First-principles data

orthorhombic ordered In0.5Ga0.5N [Pna2_1] (carriers: electrons) was studied in HSE06 with spin-orbit coupling where it matters, at 300 K, where its m*_DOS,e (HSE06) equals 0.14 m0.